orthorhombic LaCoO3 in Imma, under 3 GPa pressure / SOGGA / net magnetic moment: 0.22 μB/atom; vs experiment: LaCoO3 (phase not stated): saturation moment per atom 0.14 μB (film, 10 K, epitaxially strained on LSAT(111))
trigonal Co7Pd2 in P-31m / PBEsol / net magnetic moment: 1.40 μB/atom
tetragonal Cr3Al4 in I4/mmm, (001) in-plane biaxial strain of -1.6% / SCAN / net magnetic moment: 0.30 μB/atom
BaCrF6 in R-3m, spins alternating (0001) planes / SOGGA / net magnetic moment: 0.00 μB/atom
hexagonal VAlO3 in P63/mmc / LDA / net magnetic moment: 0.40 μB/atom
trigonal Cs2LiCrH6 in P-3m1 / mTASK / net magnetic moment: 0.30 μB/atom
Sc3CoCu2 in P4/mmm / MGGAC / net magnetic moment: 0.09 μB/atom
monoclinic Sc2V2O7 in C2/m, ferromagnetic / SCAN / net magnetic moment: 0.18 μB/atom
cubic ScHfIrCo in F-43m, (110) in-plane biaxial strain of +2% / HSE06 / net magnetic moment: 0.26 μB/atom
tetragonal U2Cu4As5 in I4/mmm / r2SCAN / net magnetic moment: 0.39 μB/atom
orthorhombic MnCo4Al2In in Pmmm / HSE06 / net magnetic moment: 1.21 μB/atom
FeWS2Se2 in C2/m, on the lattice of SnWS2Se2 / LDA / net magnetic moment: 0.48 μB/atom